First-principles data

| crystal | symmetry | system | method | remark | result |
|---|---|---|---|---|---|
| Mo(110) with half a monolayer of O adsorbed at three-fold hollows in a (2×1) pattern | - | O atom (in CH3O; bonded to C, and to 3 Mo of the surface) of the adsorbed product of the step MeOH → OMe* + H* (MeOH dissociates at a bond to H), surface coverage 0.89 nm⁻² | RPBE ΔSCF on r²SCAN+rVV10 geometries | the product may have lower forms | O 1s binding energy (referenced to the Fermi level, calibrated to one measured line) 531.99 eV |
| gaseous VCl3(NHMe) | - | name: trichloro(methylamido)vanadium | ωB97M-V without VV10//ωB97X-D3(BJ) | not checked against measurements | orientationally averaged static electronic polarizability 15.5 Å^3 |
| aluminum nitride | P6$_3$mc | (10$\bar{1}$0) IDB* | r2SCAN | not checked against measurements | fault energy per unit area 245 mJ/m² |
| zinc sulfide | F$\bar{4}$3m | (110) antiphase boundary, with in-plane displacement from the ideal configuration, normal strain ε$_⊥$ = −3%, including work against constant σ$_⊥$ | r2SCAN | not checked against measurements | fault energy per unit area 2590 mJ/m² |
| CH3CHCH2 adsorbed on Rh(111) | - | - | detailed balance with unit sticking on rev-vdW-DF2 | this method missed its lab check on binding energies | log10 of the desorption rate constant in s⁻¹ at 200 °C 4.0; log10 of the desorption rate constant in s⁻¹ at 300 °C 6.2; log10 of the desorption rate constant in s⁻¹ at 400 °C 7.8 |
| initially bare monoclinic HfO2(-111), after replacing 3.1 O per nm² by 2 F each | - | reaction O(surface) + 2 HF(g) → 2 F(surface) + H2O(g), 1.31 nm² cell | rev-vdW-DF2//r²SCAN+rVV10 | not checked against measurements | average reaction energy from zero to this coverage -2.08 eV; coverage-averaged reaction energy, 1.5 nm⁻² → this coverage -1.86 eV |
| aqueous cleavage of the B-N bond of B(NH2)(OH)-NHB(NH2)2 (a cluster model of boron nitride) by HF2⁻ | - | 3 added explicit waters, c(etchant) = 1 mol/L, along the associative path | ωB97M-V/C-PCM//B3LYP-D4 | this method missed its lab check | ΔG of the reactant complex vs. separated reactants (25 °C) 40.3 kJ mol⁻¹; free energy of the B–F bond-forming transition state TS1 relative to the isolated reactants at 25 °C 67.1 kJ mol⁻¹; free energy of intermediate 1 (adduct) at 25 °C with respect to the separated reactants 12.9 kJ mol⁻¹; G(TS2) − G(separated reactants) for H transfer at 25 °C 60.7 kJ mol⁻¹; Gibbs energy ΔG of the 2nd intermediate (addition complex) relative to the infinitely separated reactants at 25 °C 61.9 kJ mol⁻¹; free energy of adduct intermediate IM3 with respect to the isolated reactants at 25 °C 36.6 kJ mol⁻¹ |
| the reaction Al(C2H5)3Cl* + TiCpCl2* → Ti(C2H5)CpCl2* + Al(C2H5)2Cl* on Al-terminated γ-TiAl(110) | - | - | optB88-vdW//rev-vdW-DF2 | the same calculation in rev-vdW-DF2 missed its lab check; a lower path, on which other bonds change too, may exist; only an estimate, as no saddle converged; further bonds break past the saddle | transition-state energy relative to the separately adsorbed reactants 1.44 eV |
| gas-phase ion-pair process e⁻ + C$_4$H$_2$ → CHCC⁺ + CH⁻ + e⁻ | - | parent molecule: butadiyne | B2GP-PLYP-D3(BJ)//ωB97X-D3(BJ) | not checked against measurements | thermodynamic energy threshold E$_{thr}$ at 0 K 16.75 eV |
| amorphous phase of In-Ga-Zn-O with 1:3:2 cation stoichiometry | - | O atom (bonded to 3 Ga; 2.90 Å from the defect) at interstitial H (charge -1; as H on metal; nearest metals Zn at 1.7 Å, Zn at 1.7 Å, Ga at 2.8 Å, Ga at 3.0 Å and Ga at 3.4 Å) | r2SCAN | such values missed their lab check; a learned potential made the glass; usually not the lowest form at this charge | C_Q(¹⁷O) 5.54 MHz; quadrupolar asymmetry parameter η$_Q$ 0.45 |
| α-alumina | R$\bar{3}$c | defect pair of C substituting for Al and an Al vacancy, charge +1, spin 3/2, about C1 symmetry, nucleus: Al with 6 O at 1.89 to 1.95 Å, part of the defect, 3.71 Å from the atom with the most spin | HSE06 | a state with opposed spins is lower; the ground state is unsure; the isotropic part lacks core polarization | ²⁷Al principal hyperfine constant A$_{ii}$ (smallest in magnitude) 0.24 MHz; ²⁷Al principal hyperfine constant A$_{ii}$ (middle in magnitude) -0.28 MHz; ²⁷Al principal hyperfine constant A$_{ii}$ (largest in magnitude) -0.29 MHz |
| Cd-doped wurtzite ZnO with Cd on 25% of cation sites | - | (0001)-oriented film at -2% biaxial strain, single Zn$_{36}$Cd$_{12}$O$_{48}$ special quasirandom structure, monodomain | LDA | not checked against measurements; the gap is narrow, which makes responses unsure | piezoelectric constant e$_{33}$ 1.20 C m⁻²; piezoelectric constant e$_{31}$ -0.85 C m⁻²; piezoelectric constant e$_{15}$ -0.65 C m⁻²; substrate-clamped piezoelectric coefficient (e$_{31}$,f) -1.49 C m⁻² |
| MnS → Mn + S (gas phase) | - | - | r²SCAN-D4//ωB97X-D3(BJ) | not checked against measurements | bond cleavage energy at 0 K 3.77 eV |
| InGaZnO$_4$ (amorphous) | - | O atom (bonded to 1 In, 1 Ga and 1 Zn; 3.43 Å from the defect) at an O vacancy (charge 0; the missing O was bonded to 2 In and 1 Ga; nearest metals In at 1.9 Å, In at 1.9 Å, Ga at 3.0 Å, In at 3.1 Å and Ga at 3.5 Å) | HSE06 on r²SCAN geometries | such values missed their lab check; a learned potential made the glass | C_Q(¹⁷O) -5.14 MHz |
| P21/c monoclinic phase of HfO$_2$ with Te dopants occupying 6.25% of cation sites | - | cell and ions relaxed to zero stress, single Hf$_{30}$Te$_2$O$_{64}$ SQS cell | LDA | not checked against measurements | shortest cell edge in the pseudocubic setting 5.073 Å; b$_{pc}$ (a$_{pc}$ ≤ b$_{pc}$ ≤ c$_{pc}$) 5.145 Å; pseudocubic long-axis length 5.250 Å |
| adlayer of Cp on Al-terminated Al$_3$Ti(110) | - | slab area 1.87 × 10⁻¹⁴ cm² per cell | optB88-vdW//rev-vdW-DF2 | not checked against measurements; lies above a mixture of thinner and denser layers in rev-vdW-DF2 | average formation energy per adsorbate at a coverage of 4.8 nm⁻², relative to gas-phase CH$_4$ and H$_2$ 5.68 eV |
| hexafluorobutadiene adsorbed on β-Si3N4(0001) with 6.0 NH2 and 6.0 NH per nm² | - | coverage 0.67 per nm², intact | r²SCAN+rVV10 | - | E$_{def}$(surface) 0.01 eV; molecular deformation energy on adsorption 0.02 eV; interaction energy of the strained adsorbate and surface in the distortion/interaction analysis -0.47 eV; non-local van der Waals contribution to the adsorption energy -0.29 eV |
| hexagonal La2O3 | P-3m1 | interstitial Ag, in the growth that favours it most, with chemical potentials relative to the elements of 0 eV for Ag | r²SCAN with HSE06 band edges | a lower state may be missing; not checked against measurements | defect formation energy at the valence band maximum (q = +3) -1.19 eV; defect formation energy at the valence band maximum (q = +2) -0.40 eV; defect formation energy at the valence band maximum (q = +1) 0.63 eV; defect formation energy at the valence band maximum (q = 0) 5.01 eV; defect formation energy at the valence band maximum (q = -1) 8.64 eV; formation energy with the Fermi level at midgap 3.27 eV |
| P(OMe)3 adsorbed on α-cristobalite SiO2(101) with 4.9 single silanols per nm² | - | coverage 0.61 × 10¹⁴ cm⁻², molecular state | HSE06-D3//r²SCAN+rVV10 | the same calculation in r2SCAN+rVV10 missed its lab check | E$_{slab}$+ads − E$_{slab}$ − E$_{ads}$,free -0.87 eV |
| HfNi$_4$As$_2$ | P4$_2$/mnm | r²SCAN geometry | HSE06 | - | Sharvin conductance per unit area through the (001) plane 0.702 ×10¹⁵ S/m²; Sharvin conductance per unit area through the (100) plane 0.566 ×10¹⁵ S/m²; Sharvin conductance per unit area through the (110) plane 0.578 ×10¹⁵ S/m²; Sharvin conductance per unit area through the (101) plane 0.676 ×10¹⁵ S/m²; Sharvin conductance per unit area through the (111) plane 0.655 ×10¹⁵ S/m² |
| single Na atom on freestanding h-BN monolayer with a 21.8° tilt grain boundary of pentagon-heptagon (5-7) pairs containing N-N bonds | - | in its adsorbed configuration, reached from the upper face | r²SCAN+rVV10 | this method missed its lab check | z coordinate relative to the sheet's mid-plane 3.41 Å |
| gas-phase dissociative electron attachment e⁻ + SiCl2(NMe3) → SiCl(NMe3)⁻ (as loosely held pieces) + Cl | - | - | CCSD(T)//ωB97X-D3(BJ) | not checked against measurements | thermodynamic energy threshold E$_{thr}$ at 0 K 4.19 eV |
| NiSi(010) (clean surface, Pnma indexing, b = shortest axis) | - | surface Ni atom (bonded to 4 Si, and to N and Co of the adsorbate; level with the adsorbate-free surface's top heavy atom) beside intact adsorbed Co(CO)3(NO), surface coverage 0.89 nm⁻² | RPBE ΔSCF on r²SCAN+rVV10 geometries | its lab check passed, but had no case like this; the thin slab distorts; the surface is metastable, as it has a lower form; partly dissociated, with a bond stretched by over 18%; a bond of the surface opens | Ni 2p3/2 relative binding energy (substrate line set to zero) -0.61 eV |
| isolated neutral H–Ga atom pair | - | lowest state found, referenced to the free atoms | scalar-relativistic LDA | not checked against measurements | potential energy of interaction with the atoms 1.2 Å apart -1.160 eV; potential energy of interaction with the atoms 1.3 Å apart -2.167 eV |
| the reaction Ti(CH2)(CH3)* → Ti(CH3)* + CH2* on N/Ti-terminated TiN(100) | - | - | r²SCAN+rVV10//rev-vdW-DF2 | this method puts whole depositions too far uphill | reaction energy with each species adsorbed separately 2.05 eV |
| H adatom on CO-precovered, Si-terminated CoSi$_2$(111) (3.6 CO per nm²) | - | slab area 1.12 × 10⁻¹⁴ cm² per cell | r²SCAN+rVV10//rev-vdW-DF2 | the same calculation in rev-vdW-DF2 missed its lab check on clean surfaces | E$_{form}$ (ref. H$_2$(g)) -0.23 eV; change in E$_{ads}$ with respect to the pristine surface (positive = less strongly bound) 0.28 eV |
| interstitial O at the Σ7 (321)[-111] symmetric tilt grain boundary in bcc W | - | uniaxial tensile strain along the GB normal at 0 K with fixed transverse dimensions, one oxygen atom per 0.38 nm² of GB, bicrystal of 60 sites, 5.5 Å wide at its narrowest, 13 Å between GBs | r2SCAN | not checked against measurements | relative change in ideal tensile strength, (σ$_{max}$ − σ$_{max}$(clean GB))/σ$_{max}$(clean GB) -13.9 % |
| indium phosphide | F$\bar{4}$3m | under [110] uniaxial compressive stress | r2SCAN | - | tensile modulus at low strain 92 GPa |
| Ta5GeB2 | I4/mcm | r2SCAN structure | PBEsol + Boltzmann transport with a constant mean free path | not checked against measurements | [ρ(B) − ρ(0)]/ρ(0) (orbital, B ⊥ J, mean of three axes, Bλ = 100 T nm) 1.9 %; [ρ(B) − ρ(0)]/ρ(0) (orbital, B ⊥ J, mean of three axes, Bλ = 1000 T nm) 52 %; three-axis-averaged longitudinal orbital magnetoresistance at Bλ = 100 T·nm 0.55 %; three-axis-averaged longitudinal orbital magnetoresistance at Bλ = 1000 T·nm 9.1 % |
| O vacancy near the interface of monoclinic-phase ZrO$_2$(001) on an amorphous SiO$_2$ layer | - | interface 1 + 1.5 Å into m-ZrO$_2$, 3 zirconium neighbours | TASK | one site in one model; the same calculation in HSE06 missed its lab check | ε(+1/0) − E$_{VBM}$ (monoclinic ZrO$_2$) 3.77 eV; ε(0/-1) − E$_{VBM}$ (monoclinic ZrO$_2$) 4.57 eV |
| boron carbide | Cm | interstitial Si | r²SCAN with HSE06 band edges | a lower state may be missing; the guest may have taken a host atom's site; an unsure finite-size correction; the host's gap may be too narrow | (+2/0) transition level above the valence band 0.94 eV; (+2/0) transition level below the conduction band 2.85 eV |
| disordered RuO2 layer on Ru(0001), with 3.8 OH per nm² (a model of ruthenium's native oxide) | - | inhibitor layer of acetic acid (bound by AcOH + OH* → C2H3O2* + H2O), 1.57 nm² cell | r²SCAN+rVV10 | this method missed its lab check on layers' densities and losses; one patch of a glass that a learned potential made; sensitive to the site | areal density at saturation (limit: no sites left, or further molecules bound more than 1.6 eV less strongly than the first) 3.8 molecules per nm² |